hydroxylated α-cristobalite SiO2(101) (single silanols, 4.9 OH/nm²), band of the Si-O stretch of OH bonded to Si (mixed with the bend of OH bonded to Si; motion of the slab's own bonds; 4 modes per cell) at the reacting site before the step O-H* + GaMe3 → O-GaMe2* + CH4, cell covering 1.6 square nanometres
functional: rev-vdW-DF2
average length of the stretching bonds: 1.644 Å

hydroxylated monoclinic HfO2(-111), with 2.3 terminal OH and 2.3 bridging OH per nm², band of the antisymmetric Mo-C stretch of C bonded to Mo and O (mixed with the skeletal bend at Mo bonded to five C and O; skeletal bend at C bonded to Mo and O; the lower in wavenumber of 2 such; one mode per cell) at the reacting site after the step Mo(CO)6 → Mo(CO)5* + CO, 1.3 nm² cell
functional: r2SCAN+rVV10
remark: the product may have lower forms
average length of the stretching bonds: 2.062 Å
Cartesian IFC between the bonded atoms in the bond direction: 2.9 eV/Å²
weight of the assigned motion in the band: 35 %

Si(100)-(2×1), with one OH and one H on each dimer, and every OH on the same side of the row, band of the symmetric C-H stretch of CH2 bonded to C and N (the lower in wavenumber of 2 such; one mode per cell) at the reacting site after the step O-H* + Hf(NEtMe)4 → O-Hf(NEtMe)3* + HNEtMe, 1.2 nm² cell
functional: r2SCAN+rVV10
remark: the product may have lower forms
average length of the stretching bonds: 1.104 Å
Cartesian IFC between the bonded atoms in the bond direction: 26.6 eV/Å²

β-Si3N4(0001) with NH2 and NH coverages of 6.0 and 6.0 nm⁻², band of the antisymmetric C-H stretch of CH3 bonded to N (2 modes per cell) at the reacting site after the step N-H* + SiMe3(NMe2) → N-SiMe2(NMe2)* + CH4, cell covering 1.5 square nanometres
functional: rev-vdW-DF2
remark: the product may have lower forms
average length of the stretching bonds: 1.100 Å

hydroxylated α-Al2O3(0001) with a bridging OH density of 15.3 nm⁻², band of the O-H stretch of hydrogen-bonded OH bonded to two Al and Hf (2 modes per cell) at the reacting site before the step O-H* + O-HfCl3* → (O)2HfCl2* + HCl (earlier: HfCl4 binds at O-H and loses Cl as HCl), cell covering 1.4 square nanometres
functional: rev-vdW-DF2
average length of the stretching bonds: 1.000 Å

NH2/H-terminated AlN(10-10) (one NH2 on each surface Al, one H on each surface N), band of the symmetric C-H stretch of CH3 bonded to Si (3 modes per cell) at the reacting site after the step N-H* + SiMe3(NMe2) → N-SiMe3* + HNMe2, cell covering 0.9 square nanometres
functional: DFT-PBEsol
remark: the product may have lower forms
average length of the stretching bonds: 1.104 Å

Ge(100)-(2×1), with one OH and one H on each dimer, and every OH on the same side of the row, band of the Ge-O stretch of OH bonded to Ge (3 modes per cell) at the reacting site before the step O-H* + SiMe3(NMe2) → O-SiMe3* + HNMe2, 1.3 nm² cell
functional: r2SCAN+rVV10
average length of the stretching bonds: 1.805 Å
Cartesian IFC between the bonded atoms in the bond direction: 18.7 eV/Å²